Simulation summary

compound	space group	method	mean Bader charge (Ti) [e]	mean Bader charge (Rh) [e]	mean Bader charge (Pt) [e]
tetragonal Ti₂RhPt	P4/mmm, tetragonal	r²SCAN	1.41	-1.13	-1.69